DFT results

Compound & Symmetry & Case & Method & Remark & ΔE_sub [eV] \\
\hline
GeBi4Se7 & P-3m1 & Te substituting for Se (site 1 of 4), 1 in 21 & DFT-HSE06 & doubtful: it includes the strain energy of another functional's geometry & 0.54 \\